| crystal | space group | case | theory | remark | result |
|---|---|---|---|---|---|
| α-gallium(III) nitride | - | $\mathrm{N_{i}}$, net spin 2 μB at charge +1 and 1 μB at charge 0 | DD-r2SCAN | - | ε(0/+) − E$_{v}$ 2.28 eV; donor ionization energy (0/+) 1.41 eV |
| an isolated pair of neutral Ni and Re atoms | - | lowest electronic state found, relative to the separate atoms | scalar-relativistic MP2 | not checked against measurements | V(r = 0.35 Å) 7472.3 eV; V(r = 0.9 Å) 236.9 eV |
| La-doped wurtzite AlN with La on 8.33% of cation sites | - | (0001) film at +1% biaxial strain, one quasi-random Al44La4N48 cell, uniform polarization reversal through the layered hexagonal structure | r2SCAN+rVV10 | - | transition-state volume per cation 20.74 Å³; c/a (TS) 1.446; computed band-gap energy (at the transition state) 2.9 eV |
| reaction Ru(C6H6)(chd)* + O* → Ru(chd)* + cyclo[CH(O)CHCHCHCHCH]* on Ru(10-15) | - | chd: 1,3-cyclohexadiene | RPBE//rev-vdW-DF2 | an earlier saddle may be higher | reaction barrier referenced to the separately adsorbed reactants 2.13 eV |
| aqueous cleavage of the Si-B bond of Si(OH)3-BH3⁻ (a cluster model of boron-doped silicon) by HF | - | 3 further explicit waters, etchant at 1 mol/L, direct path with no adduct | DLPNO-CCSD(T)/CBS//B3LYP-D4 plus ωB97M-V/SMD solvation | this method missed its lab check; the change with temperature is unreliable | log10(k$_{Eyring}$/s⁻¹) per bond at 80 °C with 1 mol/L etchant -0.4 |
| amorphous In-Ga-Zn oxide (In:Ga:Zn = 2:2:1) | - | O atom (bonded to 1 In, 1 Ga and 1 Zn at 1.84 to 2.20 Å), defect-free, quenched sample 7 | r2SCAN with semicore states | such values missed their lab check; a learned potential made the glass | ¹⁷O quadrupolar coupling constant C_Q -3.27 MHz |
| Si dangling bond (three Si back bonds) near the interface of HfO$_{2}$/SiO$_{2}$/Si(001) | - | 0.6 Å into the Si from interface 1, the upper (001) face of Si against SiO2 | HSE06 | one site in one model; this method failed its lab check | trap energy E$_{T}$ − E$_{V}$ for the 0/-1 transition, referenced to the Si valence band 0.82 eV; trap depth below the Si conduction band, 0/-1 transition 0.31 eV; (0/-1) charge transition level above the VBM of amorphous SiO$_{2}$ 4.77 eV; trap level (0/-1) below E$_{C}$ of a-SiO$_{2}$ 2.70 eV; (0/-1) charge transition level above the VBM of amorphous HfO$_{2}$ 4.01 eV; trap level (0/-1) below E$_{C}$ of a-HfO$_{2}$ 1.54 eV |
| InGaZnO$_{4}$ (amorphous, quench rate = 270 K/ps) | - | In atom (bonded to 5 O at 2.07 to 2.34 Å), defect-free, quenched sample 8 | r2SCAN with semicore states | such values missed their lab check, which had only other elements; a learned potential made the glass | ¹¹⁵In quadrupolar coupling constant C_Q 231 MHz |
| diamond cubic silicon | #227 | $\mathrm{C_{Si}}$-$\mathrm{Au_{Si}}$ complex, charge +1, Cs but nearly C3v symmetry, local vibrational mode: the 2nd highest of 2 | PBEsol at r2SCAN's lattice | - | harmonic frequency calculated in the 64-atom host supercell with one k-point 610 cm^-1 |
| 4-cation-layer unsupported (101) slab of anatase TiO$_{2}$ (space group I41/amd) | - | 2×1 cell, with 4 HF taken up on each face per 39 Å² cell | r2SCAN on r2SCAN+rVV10 geometries | not checked against measurements; these methods wrongly put other TiO2 phases below rutile | E$_{rel}$ (refs. bulk P42/mnm rutile and free HF, 0 K) -368.8 meV per cation; relative energy of the corresponding bulk phase (bulk rutile, P42/mnm, taken as zero) -42.5 meV per cation |
| diamond (carbon) | - | $\mathrm{V_{C}}$-$\mathrm{V_{C}}$ complex, charge +1, spin 1/2, about Cs symmetry, nucleus: C with 4 C at 1.54 to 1.56 Å, 4.4 Å from the atom with the most spin | PBEsol on HSE06 geometries | may be spin-contaminated | isotropic ¹³C hyperfine coupling constant -4.31 MHz; dipolar ¹³C hyperfine coupling constant T (A∥ = a$_{iso}$ + 2T) -0.83 MHz; spin-up minus spin-down electron count in the atom's Voronoi cell -0.007 electrons |
| outward diffusion of H at the Pt(111) surface | - | the most weakly bound atom of an adsorbed layer of 14.8 H atoms/nm² (7 per cell), with the others left on the surface, from its most stable site up to 2.15 Å deep to that on the surface, no tunneling | r2SCAN+rVV10 + harmonic transition-state theory on rescaled rev-vdW-DF2 geometries and vibrations | not checked against measurements | log₁₀ k (T = 200 °C, k in s⁻¹) 9.8; log₁₀ k (T = 300 °C, k in s⁻¹) 10.3; log₁₀ k (T = 400 °C, k in s⁻¹) 10.7 |
| the reaction Mo((CH3)3CN)2(N(CH3)2)2* → Mo((CH3)3CN)2(CH3NCH2)(N(CH3)2)* + H* on Si-terminated tetragonal MoSi2(112) | - | - | optB88-vdW//rev-vdW-DF2 | this method puts whole depositions too far uphill | reaction energy for separately adsorbed reactants and products 0.07 eV |
| monoclinic zirconium dioxide | - | $\mathrm{N_{i}}$, charge -2, spin 1/2, about C1 symmetry, nucleus: Zr with 7 O at 2.10 to 2.44 Å and 1 N at 2.17 Å, 2.17 Å from the atom with the most spin | PBEsol on HSE06 geometries | this charge is never the stable one | ⁹¹Zr nuclear quadrupole coupling constant (NQCC) 25.5 MHz; spin-up minus spin-down electron count in the atom's Voronoi cell 0.015 electrons |
| amorphous oxide with a metal composition of In:Ga:Zn = 4:1:1 | - | Zn atom (bonded to 4 O; 3.50 Å from the defect) at interstitial H (charge -1; as a hydroxyl; nearest metals Ga at 2.5 Å, Zn at 2.7 Å, In at 2.7 Å, Zn at 3.1 Å and In at 3.2 Å) | r2SCAN | such values missed their lab check; a learned potential made the glass; it may ionize in a larger cell; metals trap two of the electrons, and in HSE06 such forms are almost never as stable as charge +1 | C_Q(⁶⁷Zn) 33.8 MHz; quadrupolar asymmetry 0.79 |
| clean Mo(110) surface | - | reaction MoO2(acac)2 → C10H13MoO6* + H* (by C-H scission; MoO2(acac)2 = bis(acetylacetonato)dioxomolybdenum) at a full inhibitor layer of aniline (bound by aniline → C6H6N* + ½ H2; 2.6 per nm²), 1.54 nm² cell | optB88-vdW//r2SCAN+rVV10 | not checked against measurements | apparent activation energy relative to the separated reactants 0.27 eV; activation barrier from the adsorbed state 1.61 eV; transition-state energy difference between the inhibited and uninhibited surfaces (inhibited − uninhibited, each at its best site) 6.00 eV |
| acid dissociation [Ti(C$_{6}$H$_{4}$O$_{2}$)(OH)$_{2}$(H$_{2}$O)$_{2}$] ⇌ [Ti(C$_{6}$H$_{4}$O$_{2}$)(OH)$_{3}$(H$_{2}$O)]⁻ + H⁺ in water | - | ligand, in any protonation state: catecholate | ωB97M-V/SMD//B3LYP-D4 with 12 explicit outer waters plus a DLPNO-CCSD(T) correction found without them | the same calculation in ωB97M-V/SMD missed its lab check; the method's mean absolute error on like measurements is 1.9 log units | −log K$_{a}$ at 25 °C 2.2 |
| bare monoclinic HfO2(-111) | - | C atom (in C2H5S; bonded to 2 H, C and S) of reacted EtSH (split into C2H5S (on Hf) and H (on O)), coverage 0.76 per nm² | r2SCAN ΔSCF on r2SCAN+rVV10 geometries | not checked against measurements; other products may be lower | core-level C 1s binding-energy shift (relative to C bonded to 2 H, C and S in gaseous EtSH) -1.45 eV; initial-state part of the C 1s shift (relative to C bonded to 2 H, C and S in gaseous EtSH) 0.03 eV; final-state (screening) part of the C 1s shift (relative to C bonded to 2 H, C and S in gaseous EtSH) -1.48 eV |
| beta-silicon nitride | #176 | $\mathrm{Ag_{Si}}$, net spin 4 μB at charge +1 and 3 μB at charge 0 | r2SCAN | the spin is unsure; one charge would lose its carrier to a band; from an extrapolated curve; such barriers missed their lab check, and real ones can be far lower | E$_{b}$,p (classical, CC diagram, q = 0 before capture) 0.21 eV; Marcus barrier for valence-band hole capture by the 0 charge state 0.21 eV |
| near-interface oxygen vacancy in a-SiO$_{2}$/a-InGaZnO$_{4}$, structural model 2 | - | 1.2 Å into the amorphous InGaZnO4 from interface 1 | r2SCAN | one site in one model; one charge is only metastable; the glass itself may hold the carrier; the defect moves or rebonds away from this site; a nearby site is lower; a lower structure may be missing; the same calculation in HSE06 missed its lab check | (+2/+1) charge transition level above the VBM of amorphous InGaZnO$_{4}$ 1.81 eV; (+2/0) charge transition level above the VBM of amorphous InGaZnO$_{4}$ 1.55 eV |
| the gas-phase dissociation IrCp(CO)(py) → IrCp(CO) + pyridine | - | py: pyridine | PBE0-D3(BJ)//ωB97X-D3(BJ) | not checked against measurements; a ground state's spin is unsure | bond dissociation energy at 0 K 1.86 eV |
| gaseous CHF2CF2CH2F | - | name: 1,1,2,2,3-pentafluoropropane | r2SCAN-D4//ωB97X-D3(BJ) | not checked against measurements; the ion is at best metastable | AEA (anion consists of loosely bound fragments) 0.19 eV |
| interstitial H in amorphous In-Ga-Zn oxide (In:Ga:Zn = 1:4:1) | - | 174-atom sample no. 1 | HISS | a learned potential made the glass; the activation energy is too high, to judge by measurements | percolation threshold energy for long-range hopping above the most stable site, charge state +1 1.55 eV |
| hydroxylated β-Ga$_{2}$O$_{3}$(010) with 5.8 terminal and 5.8 bridging OH/nm² | - | reaction O-H* + InMe2(dmp) → O-InMe(dmp)* + CH4 (first ligand exchange; dmp = 3-dimethylaminopropyl), 1.37 nm² cell | r2SCAN+rVV10 | other bonds change too | ΔZPE of reaction (separated reactants → separated products) -0.02 eV |
| SiBr$_{2}$N(CH$_{3}$)$_{2}$ on Si-terminated Mo$_{3}$Si(110) | - | - | RPBE//rev-vdW-DF2 | the same calculation in rev-vdW-DF2 missed its lab check | ΔE$_{form}$ against gas-phase CH$_{4}$, NH$_{3}$, SiH$_{4}$, HBr and H$_{2}$ 0.08 eV |
| Y interstitial in hydrogenated amorphous silicon carbonitride (a-SiCN:H, 39 at.% H) | - | charge +3, mean over cells' lowest sites | r2SCAN | this method missed its lab check; the glass is a bond-switching model | NN distance around Y 2.22 Å |
| the gas-phase dissociative electron attachment e⁻ + CH2FO → HCOF⁻ + H | - | parent molecule: fluoromethoxy radical | PBE0-D3(BJ)//ωB97X-D3(BJ) | not checked against measurements | 0 K thermochemical threshold energy 1.07 eV |
| amorphous SiO2 with 4.1 OH per nm² | - | etch step (*O)3SiF + PF5(g) → (*O)2SiF2 + *OPF4 (PF5 breaking the Si-O back bond), at the Si that starts bonded to F at 1.56, O at 1.61, O at 1.62 and O at 1.63 Å, whose 1.61 Å bond breaks, 1.45 nm² cell | HSE06-D3(BJ)//r2SCAN+rVV10 | not checked against measurements; one patch of a glass that a learned potential made; one site of one small amorphous model; the surface is metastable, as it has a lower form | adsorption energy of the pre-reaction complex (negative if exothermic) -0.69 eV; reaction energy from separated reactants to product -0.09 eV; energy change on forming the product from the separated reactants at the most favourable site identified -1.79 eV |
| AlN (aluminum nitride) | #186 | ordered alloy with C on 1 of 8 Al sites, wurtzite structure, neutral Al7CN8 cell of symmetry P3m1, in shear on (10-10) along [-12-10], other stresses relaxed | RPBE | - | Cauchy shear stress at 1.4% shear strain 1.48 GPa; Cauchy shear stress at 3.5% shear strain 3.70 GPa; Cauchy shear stress at 7% shear strain 7.29 GPa; Cauchy shear stress at 10.5% shear strain 10.6 GPa; Cauchy shear stress at 14% shear strain 13.5 GPa; Cauchy shear stress at 17.5% shear strain 15.8 GPa |
| NH$_{2}$/W(110), clean surface | - | coverage 0.88 per nm², reacted: split into NH (on W) and H (on W), 1 N-H bond opened | vdW-DF2 | the same calculation in r2SCAN+rVV10 missed its lab check; other products may be lower | reactive adsorption energy E$_{ads}$ vs. gas-phase adsorbate (more negative = stronger binding) -4.11 eV |
| an isolated pair of neutral Fe and Xe atoms | - | lowest electronic state found, positive if the Xe end is positive | scalar-relativistic r2SCAN | - | dipole moment at R = 2.2 Å 3.75 D; dipole moment at R = 2.4 Å 3.52 D; dipole moment at R = 2.6 Å 3.17 D; dipole moment at R = 2.8 Å 2.73 D; dipole moment at R = 3 Å 2.25 D; dipole moment at R = 3.25 Å 1.67 D |
| first intermediate in the aqueous cleavage of the Si-N bond of Si(NH2)3-NHSiH3 (a cluster model of silicon nitride) by acetic acid | - | 3 further explicit waters, etchant at 1 mol/L, associative path; at this point: adduct | ωB97M-V/SMD//B3LYP-D4 | - | Wiberg bond index (WBI) for the Si-N bond to the departing group 0.72; IAO net charge q(Si) of the central atom 1.71 e; IAO charge on the leaving N -1.18 e; Wiberg bond order of the new Si–O bond 0.54 |